With HSEsol, we obtain for a (100)-oriented surface of In-Sn compound In2Sn5 (No. 71) (5.0 Å slab) (remark: doubtful: it includes the strain energy of another functional's geometry) a surface energy of 0.44 J/m².